Within DFT (r2SCAN), a (110)-oriented surface of AgPdRhO4 (#74) (top layer Ag, then 2 O) is found to have an electron work function of 4.58 eV.

The B-Hf pair (B_Si–Hf_Si) in beta-trisilicon tetranitride was studied in DFT (r2SCAN) (remark: some electrons of B_Si–Hf_Si(-2) may be the host's own), where its pairing energy (positive if bound) for (B_Si–Hf_Si)′′ from B_Si′ + Hf_Si′ equals -0.04 eV.

The (101) surface of Sc(NH3)Br3 (P-1) (ending in H over H and Br, from the bulk band edges) was studied in hybrid DFT (HSE06), where its electron affinity (EA) equals 3.02 eV.

Within r2SCAN+rVV10, a (001)-oriented surface of AgCuIn2Se4 (#121) (top layer a half layer of AgCu, then 2 Se) is found to have a mean surface excess energy per unit area of 0.53 J/m^2 and a mean direction-averaged surface stress (tensile positive) of 0.2 N/m.

Within DFT (r2SCAN), dilute O at the N position in Ti5MoN6 (#12) is found to have a heat of solution ΔH_sol at the solubility limit of 0.69 eV and a ΔV on adding the solute of 1.4 Å³ per solute atom.

Within hybrid DFT (HSE06), a (001)-oriented surface of Sr2WO5 (#62) (top layer Sr, then O, from the bulk band edges) is found to have an electron affinity (EA) of 0.72 eV.

C diffusing interstitially in monoclinic hafnium(IV) oxide (+4 charge state) was studied in RPA+ on HSE06's orbitals (remark: this method missed its lab check), where its ΔE_m ([0 0 1] direction) equals 0.70 eV.

Se vacancy in Be2SeS (I-42d) (in the growth that favours it most) was studied in r2SCAN with HSE06 band edges (remark: further charges may be stable), where its E_form (E_F at midgap) equals 2.80 eV.

A Se antisite on the Zn site in ordered Cd0.5Zn0.5Se (#156) (growth conditions most conducive to defect formation) was studied in r2SCAN+rVV10 with HSE06 band edges (remark: further charges may be stable), where its E_form (E_F at midgap) equals 1.28 eV.

Within r2SCAN with HSE06 band edges, Mn at the Mg position in Sr2MgMoO6 (strontium magnesium molybdenum oxide) (#87) is found to have an unpaired-electron count n_unp at a net charge of +5 of 2, an unpaired-electron count n_unp at a net charge of +2 of 3, an unpaired-electron count n_unp at a net charge of +1 of 4 and an unpaired-electron count n_unp at a net charge of 0 of 5.

The (010) surface of HgCdSe2 (Cm) (ending in HgCdSe2 over HgCdSe2) was studied in r2SCAN+rVV10, where its mean tensile surface stress (τ_11 + τ_22)/2 equals 0.3 N/m.

Within r2SCAN with HSE06 band edges, N at the S position in Sr2ScGaS5 (#36) (4a site at (0, 0.05, 0.64)) is found to have an unpaired-electron count n_unp at a net charge of 0 of 1 and an unpaired-electron count n_unp at a net charge of -1 of 0.00.

Within DFT (r2SCAN), Sc and Y on each other's sites in Y3ScRh8 (#160) (charge: 0) is found to have a close anti-site pair energy of -0.05 eV.

Within r2SCAN+rVV10, a (001)-oriented surface of Ba2YbInSe5 (#36) (top layer Ba, then Se and, on the other side, top layer Se, then Ba) is found to have a mean surface excess energy per unit area of 0.72 J/m^2 and a mean direction-averaged surface stress (tensile positive) of -0.1 N/m.

A dilute Rh solute in MAX-phase chromium aluminium carbide was studied in DFT (r2SCAN) (remark: it replaces Al), where its heat of solution ΔH_sol at the solubility limit equals 1.62 eV, its ΔV on adding the solute equals 1.0 Å³ per solute atom and its μ_solute equals 0.2 μB.

Within DFT (r2SCAN), a (110)-oriented surface of C15 ZrCo2 (top layer a half layer of Co, then ZrCo) is found to have an electron work function of 4.07 eV.

A (010)-oriented surface of Co3Cr4(PO4)6 (#2) (top layer CrO3, then P) was studied in r2SCAN+U, where its change in distance of the outermost Cr atoms from the slab midplane on relaxation equals -0.16 Å.

A (10-10)-oriented surface of Zr3Pd2PtIn3 (#189) (top layer ZrPtIn, then In) was studied in DFT (r2SCAN), where its electron work function equals 4.21 eV.

A (100)-oriented surface of Tl3VSe4 (#217) (top layer 2 Se, then Tl3V) was studied in r2SCAN+rVV10, where its occupied surface-state energy relative to the VBM equals 0.22 eV and its mean tensile surface stress (τ_11 + τ_22)/2 equals 0.3 N/m.

Within DFT (r2SCAN), a neutral Pt vacancy in B20 PtAl (P213) (Pt-rich) is found to have an E_f of 2.14 eV.

A (010)-oriented surface of Sc2CrB6 (#55) (top layer a half layer of B, then a half layer of B and B) was studied in DFT (r2SCAN), where its specific surface energy equals 3.27 J/m^2.

The (11-21) surface of Cr2N (P-31m) (ending in N over 3 Cr) was studied in DFT (r2SCAN), where its electron work function equals 4.57 eV. In experiments on Cr2N (P-31m), the work function is 3.45 eV (film, ion-plasma coating, glow-discharge cleaned, contact potential difference).

Within r2SCAN with HSE06 band edges, the P vacancy in BeSiAsP (#24) is found to have a ZPL for capture of a valence-band hole (initial charge state 0) of 0.86 eV, a Franck–Condon relaxation energy on hole trapping by the 0 charge state of 0.21 eV, an avg. phonon energy (h⁺ capture at q = 0) of 31 meV, a HR factor S, lower limit (h⁺ capture, charge state 0) of 6.8, a classical energy barrier for hole capture by multiphonon emission at charge 0 of 0.49 eV and a luminescence band maximum for radiative capture of a hole by the defect with charge 0 of 0.65 eV.

H in an interstitial position in AuAlTe2 (#84) was studied in r2SCAN+rVV10 with HSE06 band edges, where its unpaired-electron count n_unp at a net charge of +1 equals 0.00, its unpaired-electron count n_unp at a net charge of 0 equals 1 and its unpaired-electron count n_unp at a net charge of -1 equals 0.00.